Computed values

| compound | space group | system | method | ⁶⁹Ga quadrupole coupling constant [MHz] | integrated spin magnetization in the atom's Voronoi volume [electrons] |
|---|---|---|---|---|---|
| wurtzite GaN | P63mc | As on N's site, charge +1, spin 1/2, about C1 symmetry, nucleus: Ga with 3 N at 1.90 to 1.91 Å and 1 As at 2.36 Å, 2.36 Å from the atom with the most spin | PBEsol on HSE06 geometries | 38.7 | 0.053 |